rev-vdW-DF2 predicts that Co(CO)₃ adsorbed on the Al/Co termination of CoAl(110) has a shortest Co–Al bond length between adsorbate and surface of 2.39 angstrom, a minimum Co(ads)-Co(surf) bond distance of 2.40 angstrom, a shortest C–Co bond length between adsorbate and surface of 1.90 angstrom, a longest Co-C bond length in the adsorbate of 1.88 angstrom and a longest C-O bond length in the adsorbate of 1.19 angstrom.